According to MACE-MPA-0 (machine-learned potential), Ba4GaTaO8 (space group C2/m) has a shear modulus (VRH average) of 48.87 GPa, an isotropic Young's modulus in the Voigt–Reuss–Hill (VRH) scheme of 125.5 GPa, a Voigt-Reuss-Hill Poisson ratio ν_VRH of 0.284, a longitudinal acoustic velocity (polycrystalline average) of 4.907 km/s, a transverse elastic wave velocity in the polycrystal of 2.695 km/s and a ΘD (elastic) of 352.3 K.

At the PBEsol level, Ga4PSb3 (space group Pmm2) shows a shear modulus (VRH average) of 34.21 GPa, an isotropic Young's modulus in the Voigt–Reuss–Hill (VRH) scheme of 85.55 GPa, a Voigt-Reuss-Hill Poisson ratio ν_VRH of 0.250, a Vickers hardness HV from an empirical formula of 5.166 GPa, a longitudinal acoustic velocity (polycrystalline average) of 4.382 km/s and a transverse elastic wave velocity in the polycrystal of 2.529 km/s.

According to MACE-MPA-0 (machine-learned potential), AlGaS3 (space group R-3c) has a shear modulus (VRH average) of 30.22 GPa, an isotropic Young's modulus in the Voigt–Reuss–Hill (VRH) scheme of 79.58 GPa, an elastic stiffness constant C11 of 141.8 GPa, an elastic stiffness constant C12 of 73.55 GPa, an elastic stiffness constant C13 of 35.45 GPa and an elastic stiffness constant C33 of 100.7 GPa.

According to PET-OMat-S (machine-learned potential), SnCuIn2 (space group P4/mmm) has a shear modulus (VRH average) of 8.92 GPa, an isotropic Young's modulus in the Voigt–Reuss–Hill (VRH) scheme of 25.26 GPa, an elastic stiffness constant C11 of 72.74 GPa, an elastic stiffness constant C12 of 31.01 GPa, an elastic stiffness constant C13 of 45.23 GPa and an elastic stiffness constant C33 of 66.16 GPa.